At the r²SCAN+rVV10 level, the reaction CH3* → CH3(g) (desorption of a radical) at a surface Ga atom on GaP (110) surface, otherwise clean (one P neighbor left uncapped, A_cell = 1.25 nm²) shows a Ga–C bond length in the reactant state, before scission of 1.96 Å.